Formula, Symmetry, Case, Functional, Remark, Result
diamond cubic Si, Fd-3m, "N-Se pair (N_{Si}–Se_{Si}), most stable geometry for each charge state", r2SCAN, -, "V_rel (q = 0) -17.8 Å^3; slope of the defect formation energy versus biaxial strain in the (001) plane (tensile positive) for charge state 0 136 meV/%; lowest slope of formation energy vs. tensile strain among defect orientations, uniaxial stress along [110], charge 0 -1 meV/%; strain derivative of the defect formation energy for uniaxial stress along [110] (tensile strain positive), charge state 0, maximum over defect orientations 129 meV/%"
equilibrium between [Mn(H2O)6]³⁺ + C6H5O7³⁻ and [Mn(C6H5O7)(H2O)3] + 3 H2O in water, -, "ligand, in any protonation state: citrate", ωB97M-V/C-PCM//B3LYP-D4 with no outer waters, the same calculation in ωB97M-V/SMD missed its lab check, log10 of the complex formation constant at 25 °C 64.4
OH-terminated α-cristobalite SiO2(101) with 4.9 OH nm⁻² as single silanols, -, "reaction O-Si(OEt)3* + N2H4 → O-Si(OEt)2(NHNH2)* + EtOH (co-reactant's ligand exchange; following O-H* + Si(OEt)4 → O-Si(OEt)3* + EtOH; the grafted Si is bonded to one O of the surface), calculated in a cell of 1.63 square nanometers", rev-vdW-DF2//r²SCAN+rVV10, not checked against measurements, ΔE_ads of the pre-reaction complex (negative when bound) -0.87 eV; energy of the separated products relative to the separated reactants 0.51 eV; net energy change from isolated reactants to isolated products at the most favorable site examined 0.35 eV; reaction energy from isolated reactants to adsorbed products (before desorption) -0.08 eV; ΔE for desorption of the volatile product 0.60 eV
sapphire (Al2O3), -, "Mo replacing Al, charge +1, spin 1, about C1 symmetry, nucleus: Al with 6 O at 1.85 to 1.97 Å, 3.28 Å from the atom with the most spin", DD-PBE0 on HSE06 geometries, -, ²⁷Al quadrupolar coupling constant 1.81 MHz; atomic spin population (Voronoi partitioning) 0.005 electrons
amorphous In-Ga-Zn oxide (In:Ga:Zn = 2:1:3), -, "In atom (bonded to 5 O; 3.00 Å from the defect) at interstitial H (charge -1; as a hydroxyl; nearest metals Zn at 2.6 Å, Zn at 2.6 Å, In at 2.6 Å, In at 2.8 Å and In at 2.8 Å)", LAK on r²SCAN geometries, "such values missed their lab check, which had only other elements; a learned potential made the glass; it may ionize in a larger cell; metals trap two of the electrons, and in HSE06 such forms are almost never as stable as charge +1; includes a lasting rearrangement of the glass; the sign means little, as η is near 1", QCC C_Q for In-115 295 MHz
oxygen interstitial (O_i) in the vicinity of the monolayer WSe2/a-HfO2 interface, -, "0.2 Å into the monolayer WSe2 from interface 1, bonded to 1 Hf + 1 Se at charge 0, bonded to 3 Hf at charge -2", HISS, one site in one model; the defect moves or rebonds away from this site; its depth differs with its charge; the same calculation in HSE06 missed its lab check, effective Hubbard correlation energy U of the defect at charge -1 -2.52 eV
beta-Si3N4, -, "B replacing Si, charge q = 0, spin moment 1 μ_B, n_def = 1×10²⁰ cm⁻³, orientationally averaged", r²SCAN + T-matrix and Boltzmann transport, this method missed its lab check; leaves out scattering by the defect's spin or reorientation; this method makes the pure crystal's conductivity far too high; a defect's relative effect may be much too large, phonon thermal conductivity degradation (T = 300 K) 27 %
amorphous In-Ga oxide (In:Ga = 2:1), -, "O atom (bonded to 2 In and 1 Ga; 2.98 Å from the defect) at an O vacancy holding two H (charge 0; as two H on metals; the missing O was bonded to 4 In; nearest metals In at 2.2 Å, In at 2.2 Å, In at 2.3 Å, In at 2.4 Å and Ga at 3.7 Å)", HSE06 on r²SCAN geometries, "such values missed their lab check; a learned potential made the glass; the sign means little, as η is near 1", C_Q (e²qQ/h) of ¹⁷O 4.51 MHz